compound & space group & theory & remark & result \\
\hline
tetragonal CoGe$_{2}$LaMn & I$\bar{4}$m2 & MS-PBEl & - & computed bandgap 0.0 eV \\
triclinic BrCdCl$_{5}$IrRb & P1 & DFT-HSE06 & - & highest Gamma-point phonon wavenumber of the calculated cell 322.5 cm^-1; RbCdIrCl$_{6}$–RbCdIrBr$_{6}$ mixing energy (P312 endmembers as reference) -0.002 meV atom⁻¹ \\
1T-zirconium ditelluride & - & DFT (LDA) & without LO-TO splitting & highest-frequency Γ mode without LO–TO splitting 223 cm^-1 \\
B27 hafnium monoboride & - & DFT-PBEsol & - & average volume per atom 13 Å3/atom \\